Rb2Na2CdBi2 (space group R-3m) was studied in PBE, where its formation enthalpy equals -0.3 eV/atom.